Simulation summary

Randomly placed Rh atoms on Co sites in CoSi2 (Fm-3m) (2.9 per 100 lattice sites, or 9% of the Co sites) was studied in r2SCAN on PBEsol geometries, where its approximate Co share of the projected DOS at the Fermi level equals 72 %, its approximate Si share of the projected DOS at the Fermi level equals 22 % and its approximate Rh share of the projected DOS at the Fermi level equals 6 %.
Randomly distributed substitutional Mo on Ti sites in TiSi2 (titanium disilicide) (Fddd) (6.2 per 100 lattice sites, or 19% of the Ti sites) was studied in r2SCAN on PBEsol geometries, where its approximate Ti share of the projected DOS at the Fermi level equals 66 %, its approximate Si share of the projected DOS at the Fermi level equals 16 % and its approximate Mo share of the projected DOS at the Fermi level equals 18 %.
F atoms randomly occupying interstitial sites in CuAl2 (copper dialuminide) (I4/mcm) (11.9 per 100 lattice sites) was studied in r2SCAN on PBEsol geometries (remark: a cell changed shape, which a film might not allow), where its approximate Cu share of the projected DOS at the Fermi level equals 55 %, its approximate Al share of the projected DOS at the Fermi level equals 44 % and its approximate F share of the projected DOS at the Fermi level equals 2 %.
Within r2SCAN on PBEsol geometries, randomly distributed substitutional Re on Ir sites in Ir (iridium) (Fm-3m) (12.0 per 100 lattice sites) is found to have an approximate Ir share of the projected DOS at the Fermi level of 89 % and an approximate Re share of the projected DOS at the Fermi level of 11 %.
Randomly distributed substitutional W on Ta sites in Ta (tantalum) (Im-3m) (6.0 per 100 lattice sites) was studied in r2SCAN on PBEsol geometries, where its approximate Ta share of the projected DOS at the Fermi level equals 96 % and its approximate W share of the projected DOS at the Fermi level equals 4 %.
Randomly distributed substitutional Cl on W sites in W (tungsten) (Im-3m) (12.0 per 100 lattice sites) was studied in r2SCAN on PBEsol geometries (remark: the lattice partly rebuilt itself on relaxing), where its approximate W share of the projected DOS at the Fermi level equals 97 % and its approximate Cl share of the projected DOS at the Fermi level equals 3 %.
Randomly distributed substitutional Ar on Rh sites in Rh (rhodium) (Fm-3m) (2.9 per 100 lattice sites) was studied in r2SCAN on PBEsol geometries, where its approximate Rh share of the projected DOS at the Fermi level equals 100 % and its approximate Ar share of the projected DOS at the Fermi level equals 0.0 %.
Within r2SCAN on PBEsol geometries, randomly distributed substitutional Cu on Ti sites in TiN (titanium nitride) (Fm-3m) (12.0 per 100 lattice sites, or 24% of the Ti sites) is found to have an approximate Ti share of the projected DOS at the Fermi level of 70 %, an approximate N share of the projected DOS at the Fermi level of 15 % and an approximate Cu share of the projected DOS at the Fermi level of 15 %.
Within r2SCAN on PBEsol geometries, randomly distributed substitutional In on Al sites in NiAl (nickel monoaluminide) (Pm-3m) (6.1 per 100 lattice sites, or 12% of the Al sites) is found to have an approximate Ni share of the projected DOS at the Fermi level of 88 %, an approximate Al share of the projected DOS at the Fermi level of 8 % and an approximate In share of the projected DOS at the Fermi level of 4 %.
Anti-site disordering in Al2Ti (Cmmm) (long-range order parameter -0.01, where 1 is ordered and 0 random, begun with parallel moments) was studied in DFT-PBEsol (remark: relaxed without spin), where its approximate Ti share of the projected DOS at the Fermi level equals 89 % and its approximate Al share of the projected DOS at the Fermi level equals 11 %.